Computed values

compound & symmetry & case & functional & remark & formation energy [eV per atom] & measured \\
\hline
rhombohedral Gd5Mn2C6 & R-3m, no. 166 & - & PBE+U & - & 0.41 & - \\
trigonal HfTa5C6 & P-3m1, no. 164 & - & WC & doubtful: it includes the strain energy of another functional's geometry & -0.74 & - \\
HfVMnOs & F-43m & - & PBE+rVV10L & - & -0.31 & - \\
SbB7N8 & Cm & - & PBE+D3(BJ) & - & -0.91 & - \\
hexagonal AlWCo6 & P-6m2, no. 187 & - & PET-OMat-S (machine-learned potential) & - & -0.12 & - \\
Pt2SSe3 & P21/m & - & SevenNet-l3i5 (machine-learned potential) & doubtful: it includes the strain energy of another functional's geometry & -0.37 & - \\
trigonal ZrSn4S10 & P-3m1, no. 164 & - & MACE-MPA-0+D3(BJ) (machine-learned potential) & - & -0.77 & - \\
trigonal HfMoN & P3m1, no. 156 & - & GGA-PBEsol & - & -0.90 & - \\
B3AlN2P2 & P3m1 & - & MACE-MPA-0 (machine-learned potential) & - & -0.44 & - \\
tetragonal MgHgI4 & P-4m2, no. 115 & - & LDA+SOC & doubtful: it includes the strain energy of another functional's geometry & -0.95 & - \\
trigonal Pb2Cd2S3Se & P3m1, no. 156 & - & PET-OMat-S (machine-learned potential) & - & -0.50 & - \\
monoclinic TaNb3P4 & C2/m, no. 12 & - & GGA-PBE & - & -0.62 & - \\
trigonal dineodymium trisulfide & P-3m1, no. 164 & - & SevenNet-0 (machine-learned potential) & - & -2.00 & Nd2S3 (phase not stated): formation enthalpy = -269 kcal/mol (298 K) \\
tetragonal Ba3Mn4Ge16 & I4/mmm, no. 139 & - & GGA-PBE & - & -0.14 & - \\
trigonal Sn3C2Ge & P3m1, no. 156 & - & PET-OMAD-S (machine-learned potential) & - & 0.70 & - \\
hexagonal NbMoPt6 & P-6m2, no. 187 & - & r²SCAN & - & -0.48 & - \\
orthorhombic B4N3Sb & Pmm2, no. 25 & - & PBE+D4 & doubtful: it includes the strain energy of another functional's geometry & 0.15 & - \\
hexagonal TiWS2Se2 & P-6m2, no. 187 & - & PBE+D3(BJ) & - & -0.93 & - \\
trigonal Ti2V4O9 & P-3c1, no. 165 & - & PBE+U & - & -2.84 & - \\
monoclinic CaHfRu4Ge4 & C2/m, no. 12 & - & MACE-MPA-0 (machine-learned potential) & - & -0.43 & - \\
monoclinic SnWS4 & P2/m, no. 10 & - & LDA & doubtful: it includes the strain energy of another functional's geometry & -0.55 & - \\
orthorhombic Pb3S2Se & Cmmm, no. 65 & - & PET-OMAD-S (machine-learned potential) & - & -0.54 & - \\
trigonal Al4GaP7N12 & P3m1, no. 156 & - & GGA-PBEsol & doubtful & -0.11 & - \\
TiTaSi2 & Pmmm & - & PW91 & - & -0.36 & - \\
monoclinic Pt3CoGe2Si2 & Pm, no. 6 & - & SCAN & doubtful: it includes the strain energy of another functional's geometry & -0.64 & - \\
cubic Pb4Te3Se & Pm-3m, no. 221 & - & GGA-PBEsol & - & -0.39 & - \\
trigonal PbCd2Te3 & P3m1, no. 156 & - & GGA-PBEsol & - & -0.27 & - \\
K2Fe3SnF12 & C2/m & - & PBE+U & - & -2.77 & - \\
hexagonal FeNbSe4 & P-6m2, no. 187 & - & rev-vdW-DF2 & - & -0.55 & - \\
monoclinic Li2P3 & C2/m, no. 12 & - & SevenNet-l3i5 (machine-learned potential) & - & -0.37 & - \\
trigonal HfTaNbC3 & P-3m1, no. 164 & P-3m1 order with 0% unlike pairs & GGA-PBEsol & doubtful: it includes the strain energy of another functional's geometry & -0.77 & - \\
NiCuAl2 & P4/mmm & - & LDA & doubtful: it includes the strain energy of another functional's geometry & -0.46 & - \\